First-principles data

| Compound | Symmetry | Case | experimental value | Theory | Remark | Calculated VBM–CBM gap [eV] |
|---|---|---|---|---|---|---|
| LiY₂RuO₆ | C2/m | 5 GPa | - | r²SCAN | - | 0.8 |
| Li₂HgSiS₃Se | Cm | - | - | HSE06 | - | 2.7 |
| Ta2IrNi8 | C2/m | - | - | BLYP | - | 0.0 |
| Y₃SiN | Pm3̄m | in the unit cell of Y₃GeN | - | HSE06 | - | 0.0 |
| Sc₃AlN₄ | R3̄m | - | - | HSE06 | - | 1.3 |
| tetragonal bismuth oxybromide | - | (001)-plane biaxial strain: -3% | unstrained BiOBr (matlockite, P4/nmm): band gap = 2.64 eV (indirect) | evGW0@r2SCAN | - | 3.9 |
| FeGaO₄ | I4₁md | (001)-plane biaxial strain: +1.6% | - | HSE06 | - | 0.5 |
| Sn₂Ge₅Se₃Te₄ | Cm | (100)-plane biaxial strain: +3% | - | r2SCANh | doubtful | 0.6 |
| Zr₃TaSe₈ | R3̄m | - | - | rev-vdW-DF2 | - | 0.0 |
| SiCl4 | I-43m | at 0.5 GPa | - | LDA | - | 5.8 |
| Nb3VN5 | Cm | - | - | TM | - | 0.0 |
| Ru₂CoAl₃ | P4/mmm | - | - | OFR2 | - | 0.0 |
| body-centered cubic sulfur hexafluoride | - | 8 GPa | - | QSGW | - | 14.5 |
| Sc5Ag4Cd | P4/mmm | - | - | HSE06 | - | 0.0 |
| RbCuMnTe₂ | I4̄m2 | - | - | HSE06 | - | 1.7 |
| Ag₅Cu₃ | P2/m | (001)-plane biaxial strain: +1.6% | - | HSE06 | - | 0.0 |
| Al2BAs3 | Imm2 | +2.25% shear strain between [001] and [100] | - | HSE06 | - | 1.4 |
| InGa₃P₄ | P3m1 | - | - | HSE06 | - | 1.8 |
| MgCdZn₂O₄ | Pmm2 | - | - | B3PW91 | - | 2.6 |
| CdHgS₂ | Cm | - | - | PBEsol | - | 0.2 |
| LiAlSiGeO₆ | P2 | (010)-plane biaxial strain: +0.5% | - | evGW0@r2SCAN | - | 7.9 |
| C₄H₈I₄Sn | P4̄2₁c | (110)-plane biaxial strain: +1% | - | PBEsol+D3(BJ) | - | 3.1 |
| MgCdHg₂Se₄ | P3m1 | (0001)-plane biaxial strain: -3% | - | HSE06 | - | 0.5 |
| chalcopyrite copper gallium sulfide | - | -0.75% uniaxial deformation along [100] | unstrained CuGaS2 (chalcopyrite, I-42d): band gap = 2.43 eV (300 K) | rSCAN | - | 1.3 |
| Bi₃Se₄ | R3̄m | - | - | optB86b-vdW | - | 0.0 |
| Zn₅HgTe₆ | P1 | - | - | HSE06 | - | 0.9 |
| CsCa₂BiO₅ | Immm | - | - | mBJ | - | 2.6 |
| KBa₂O₆Cl | R3̄m | - | - | HSE06 | - | 4.0 |
| Ti3GaC | Pm-3m | -1.5% biaxial strain in the (001) plane | - | HSEsol+SOC | - | 0.0 |
| UNiP₂ | P4/nmm | - | - | BEEF-vdW | - | 0.0 |
| AgCS₃ | R3̄c | - | - | HSE06 | - | 0.0 |
| SiGe | P4̄m2 | - | Si0.5Ge0.5 (alloy, amorphous): optical gap = 1.45 eV (film, hydrogenated a-Si,Ge:H, about 50 at.% Ge, glow discharge, Tauc plot) | HSE06 | - | 1.0 |